{"compound": "Hf3Zr2In", "space_group": "Cmmm", "method": "r2SCAN", "elastic constant (C44) [GPa]": 60.3, "elastic constant (C55) [GPa]": 83.0, "elastic constant (C66) [GPa]": 56.7}
{"compound": "Nb5IrPt4", "space_group": "P4/mmm", "method": "r2SCAN", "elastic constant (C11) [GPa]": 463, "elastic constant (C12) [GPa]": 108, "elastic constant (C13) [GPa]": 170, "elastic constant (C33) [GPa]": 449, "elastic constant (C44) [GPa]": 153, "elastic constant (C66) [GPa]": 52.3}
{"compound": "C7H6N6O6", "space_group": "P-1", "method": "r2SCAN+rVV10", "elastic constant (C11) [GPa]": 36.1, "elastic constant (C12) [GPa]": 15.3, "elastic constant (C13) [GPa]": 19.9, "elastic constant (C22) [GPa]": 25.9, "elastic constant (C23) [GPa]": 15.4, "elastic constant (C33) [GPa]": 41.2}
{"compound": "Zr6RhIn2", "space_group": "P-62m", "method": "r2SCAN", "elastic constant (C11) [GPa]": 171, "elastic constant (C12) [GPa]": 83.6, "elastic constant (C13) [GPa]": 74.3, "elastic constant (C33) [GPa]": 166, "elastic constant (C44) [GPa]": 57.2}
{"compound": "Sr2YGaTe5", "space_group": "Cmc21", "method": "r2SCAN+rVV10", "elastic constant (C44) [GPa]": 14.9, "elastic constant (C55) [GPa]": 31.6, "elastic constant (C66) [GPa]": 20.3}
{"compound": "ZrAuZnGa", "space_group": "Pmmm", "method": "r2SCAN", "elastic constant (C44) [GPa]": 67.0, "elastic constant (C55) [GPa]": 62.1, "elastic constant (C66) [GPa]": 79.3}
{"compound": "Mg5Pd6Cu", "space_group": "Immm", "method": "r2SCAN", "remark": "elastically unstable", "elastic constant (C44) [GPa]": 62.7, "elastic constant (C55) [GPa]": -14.1, "elastic constant (C66) [GPa]": 63.7}
{"compound": "Ni2MnGeO6", "space_group": "R3", "method": "r2SCAN+U", "elastic constant (C15) [GPa]": -13.6}
{"compound": "FeCoSi2", "space_group": "P21", "method": "r2SCAN", "elastic constant (C46) [GPa]": -0.8}
{"compound": "SrAgGa2Ge", "space_group": "Imm2", "method": "r2SCAN", "elastic constant (C55) [GPa]": 36.3, "elastic constant (C66) [GPa]": 29.8}
{"compound": "Lu5Sn3O", "space_group": "I4/mcm", "method": "r2SCAN", "elastic constant (C11) [GPa]": 135, "elastic constant (C12) [GPa]": 30.7, "elastic constant (C13) [GPa]": 54.4, "elastic constant (C33) [GPa]": 131, "elastic constant (C44) [GPa]": 62.3, "elastic constant (C66) [GPa]": 47.3}
{"compound": "Mg15Al", "space_group": "P-6m2", "method": "r2SCAN", "elastic constant (C11) [GPa]": 75.1, "elastic constant (C12) [GPa]": 28.3, "elastic constant (C13) [GPa]": 21.2, "elastic constant (C33) [GPa]": 82.2, "elastic constant (C44) [GPa]": 20.1}
{"compound": "Mg2ZnInGa", "space_group": "P21/m", "method": "r2SCAN", "elastic constant (C46) [GPa]": 8.8}
{"compound": "MoCoRh2", "space_group": "Cmcm", "method": "r2SCAN", "elastic constant (C44) [GPa]": 104, "elastic constant (C55) [GPa]": 105, "elastic constant (C66) [GPa]": 107}
{"compound": "LaRhCuZn", "space_group": "R3m", "method": "r2SCAN", "elastic constant (C11) [GPa]": 127, "elastic constant (C12) [GPa]": 64.6, "elastic constant (C13) [GPa]": 60.7, "elastic constant (C33) [GPa]": 119, "elastic constant (C44) [GPa]": 21.1, "elastic constant (C14) [GPa]": -1.7}
{"compound": "LaYMgIn", "space_group": "F-43m", "method": "r2SCAN", "elastic constant (C11) [GPa]": 65.3, "elastic constant (C12) [GPa]": 40.9, "elastic constant (C44) [GPa]": 49.5}